Computed values

ScHf₃O₂S₂ (space group P3m1) by r2SCAN+SOC -> V/N 14.1 Å³ per atom
SrSbBiO₆ (space group P312) by optPBE-vdW -> V/N 15.8 Å³ per atom